DFT results

ωB97M-V/C-PCM//B3LYP-D4 gives the aqueous cleavage of the Mo-O bond of MoO2(OH)-OMoO2OH (a cluster model of MoO3) by F⁻ (4 further explicit waters, etchant at 1 mol/L, a path on which the metal first binds the new group) (remark: this method missed its lab check; the change with temperature is unreliable; the metal has fewer neighbors than in many solids, so may react far more easily than its film; the metal may hold too few waters; ωB97M-V's barriers on metals are below measured ones; forms with a further bridge, which can be much lower, were left out) a log₁₀(k_TST/s⁻¹) per bond (80 °C, [etchant] = 1 M) of 5.6.
LC-ωPBE-D3(BJ)/SMD//B3LYP-D4 predicts that the cleavage of the Si–O bond of Si(OH)2F-OH by H3PO4 in the presence of H3O⁺ in water (with 3 extra water molecules treated explicitly, 1 mol L⁻¹ preassembled etchant, via an associative pathway) (remark: this method missed its lab check; the change with temperature is unreliable) has a lg(k/s⁻¹) per bond from Eyring theory at 80 °C and c(preassociated etchant) = 1 mol/L of 3.8 and a lg(k/s⁻¹) per bond from Eyring theory at 160 °C and c(preassociated etchant) = 1 mol/L of 3.5.
PBE0-D3(BJ)/SMD//B3LYP-D4 predicts that the aqueous cleavage of the Si-O bond of SiF-O at a bridgehead of the cage Si(OSiH2O)3SiH (a cluster model of SiO2) by F⁻ (3 extra explicit H2O, [etchant] = 1 M, associative pathway) (remark: this method missed its lab check; the change with temperature is unreliable) has a log₁₀(k_TST/s⁻¹) per bond (80 °C, [etchant] = 1 M) of 2.5.
PBE0-D3(BJ)/SMD//B3LYP-D4 gives HF2⁻ attack on Si(SiH3)3–Br (molecular model of silicon after a halogen etch) in water with rupture of the Si–Br bond (associative path, 1 extra explicit water, 1 M etchant) (remark: this method missed its lab check; the change with temperature is unreliable; rough, as its top isn't a saddle; with so few waters the barrier may be far off) a log₁₀(k_TST/s⁻¹) per bond (80 °C, [etchant] = 1 M) of 6.2.
ωB97M-V/C-PCM//B3LYP-D4 gives the aqueous cleavage of the In-N bond of In(NH2)2(NH3)-NHIn(NH2)2(NH3) (a cluster model of InN) by F⁻ (3 further explicit waters, etchant at 1 mol/L, a path on which the metal first binds the new group) (remark: this method missed its lab check; the change with temperature is unreliable; the metal has fewer neighbors than in many solids, so may react far more easily than its film; the metal may hold too few waters; ωB97M-V's barriers on metals are below measured ones; forms with a further bridge, which can be much lower, were left out) a log₁₀(k_TST/s⁻¹) per bond (80 °C, [etchant] = 1 M) of 5.4.
r2SCAN-D4/SMD//B3LYP-D4 predicts that Ta–O bond scission in TaO(OH)2-OTaO(OH)2, a molecular model of Ta2O5, via acidic hydrolysis with H3O⁺ in water (3 additional explicit water molecules, 1 M etchant, hydrolysis) (remark: this method missed its lab check; the change with temperature is unreliable; the metal has fewer neighbors than in many solids, so may react far more easily than its film; the metal may hold too few waters; ωB97M-V's barriers on metals are below measured ones; forms with a further bridge, which can be much lower, were left out) has a log₁₀(k_TST/s⁻¹) per bond (80 °C, [etchant] = 1 M) of 2.6 and a log₁₀(k_TST/s⁻¹) per bond (160 °C, [etchant] = 1 M) of 4.4.
LC-ωPBE-D3(BJ)/SMD//B3LYP-D4 predicts that the aqueous reaction in which the ClO⁻ anion oxidizes the germanium–silicon bond of the SiGe model cluster GeH2(OH)-SiH3 (with 3 extra water molecules treated explicitly, 1 mol L⁻¹ etchant, oxidation via a multistep mechanism) (remark: this method missed its lab check; the change with temperature is unreliable; only the oxidant's O transfer was searched, and its Cl transfer may be much faster; ωB97M-V's barriers for Ge and SiGe are far above those from measured etch rates) has a log₁₀(k_TST/s⁻¹) per bond (80 °C, [etchant] = 1 M) of 3.5.
LC-ωPBE-D3(BJ)/SMD//B3LYP-D4 predicts that Sn-N scission by HF2⁻ at an oxidized Sn nitride surface (aqueous, cluster model SnF3-NHSn(OH)3) (with 3 extra explicit water molecules and 1 M etchant, route where the new group first attaches to the metal) (remark: this method missed its lab check; the change with temperature is unreliable; the metal has fewer neighbors than in many solids, so may react far more easily than its film; the metal may hold too few waters; ωB97M-V's barriers on metals are below measured ones; forms with a further bridge, which can be much lower, were left out) has a log₁₀(k_TST/s⁻¹) per bond (80 °C, [etchant] = 1 M) of -4.5.
r2SCAN-D4/SMD//B3LYP-D4 gives the aqueous cleavage of the Si-Si bond of SiH2(SiH3)-SiH3 (a cluster model of silicon) by OH⁻ (2 further explicit waters, etchant at 1 mol/L, associative path) (remark: this method missed its lab check; the change with temperature is unreliable) a log₁₀(k_TST/s⁻¹) per bond (80 °C, [etchant] = 1 M) of 5.6.
ωB97M-V/C-PCM//B3LYP-D4 gives SiH(OH)2-SiH3 + OH⁻ + N(CH3)4⁺ (aqueous Si–Si cleavage, Si cluster model) (with 3 extra water molecules treated explicitly, 1 mol L⁻¹ preassembled etchant, via an associative pathway) (remark: this method missed its lab check; the change with temperature is unreliable; rough, as its top isn't a saddle) a lg(k/s⁻¹) per bond from Eyring theory at 80 °C and c(preassociated etchant) = 1 mol/L of 5.4.
r2SCAN-D4/SMD//B3LYP-D4 gives the aqueous cleavage of the Ti-O bond of TiF3-OSi(OH)3 (a cluster model of a silicate of Ti) by H3PO4 (3 further explicit waters, etchant at 1 mol/L, a path on which the metal first binds the new group) (remark: this method missed its lab check; the change with temperature is unreliable; the metal has fewer neighbors than in many solids, so may react far more easily than its film; the metal may hold too few waters; ωB97M-V's barriers on metals are below measured ones; forms with a further bridge, which can be much lower, were left out) a log₁₀(k_TST/s⁻¹) per bond (80 °C, [etchant] = 1 M) of 5.2 and a log₁₀(k_TST/s⁻¹) per bond (160 °C, [etchant] = 1 M) of 6.5.
r2SCAN-D4/SMD//B3LYP-D4 gives the H2O2-induced oxidation in water of the Zn–Se linkage in a Zn(OH)(H2O)2–SeH cluster representing ZnSe (with 3 extra water molecules treated explicitly, 1 mol L⁻¹ etchant, oxidation via a multistep mechanism) (remark: this method missed its lab check; the change with temperature is unreliable; the metal has fewer neighbors than in many solids, so may react far more easily than its film; the metal may hold too few waters; ωB97M-V's barriers on metals are below measured ones) a log₁₀(k_TST/s⁻¹) per bond (80 °C, [etchant] = 1 M) of 3.5.